Computed values

DFT (PBEsol) predicts that RhScSi3 (space group Cmmm) has a DOS near EF (about ±0.2 eV) of 0.463 states/eV per atom, a VRH shear modulus G of 53.05 GPa, an E_Hill of 140.3 GPa, a νH of 0.323, a polycrystalline longitudinal sound velocity of 6.532 km s⁻¹ and a shear sound speed (polycrystalline) of 3.343 km s⁻¹.
optB86b-vdW gives Cu3Ti (space group P63/mmc) a DOS near EF (about ±0.2 eV) of 1.016 states/eV per atom.
HISS gives Se4Ta2Ti (space group C2/m) a DOS near EF (about ±0.2 eV) of 0.232 states/eV per atom, a DOS spin polarization near EF of 46.46 % and a largest local magnetic moment (spin contribution) of 1.496 μB.
rev-vdW-DF2 gives a (110) film of Ca2YZn3 (about 8 Å thick, with Sr for the outermost Ca) a DOS near EF (about ±0.2 eV) of 0.973 states/eV per atom.
DFT (PBEsol) predicts that a Ca5LaN4(010) slab (space group C2/m) (7.2 Å film) has a DOS near EF (about ±0.2 eV) of 0.307 states/eV per atom.
DFT (r2SCAN) gives Al4NbNi2Ta (space group Cm) a DOS near EF (about ±0.2 eV) of 0.714 states/eV per atom.
DFT (PBEsol) gives a Ni3TiZn2(110) slab (space group P4/mmm) (3.8 Å film) a DOS near EF (about ±0.2 eV) of 0.787 states/eV per atom.
HISS gives Co2NiAl3 (space group P3m1) a DOS near EF (about ±0.2 eV) of 0.244 states/eV per atom, a DOS spin polarization near EF of 29.10 % and a largest local magnetic moment (spin contribution) of 1.996 μB.